Calculated properties

crystal & case & method & remark & uncorrected oxygen removal energy at the stoichiometric interface with respect to O₂ at 0 K [eV per O removed] \\
\hline
short-circuited W(110)/HfO₂(001)/W(110) capacitor with a polar Pca2_1 film & 8 cation planes thick, bcc W strained to fit the film, abrupt single-domain model, polarization counted from cubic fluorite, with 1/2 O removed for each outermost cation at its top interface, polarized toward the top interface & RPBE on r2SCAN+rVV10 geometries & not checked against measurements; includes any change in the interface's reconstruction & 4.03 \\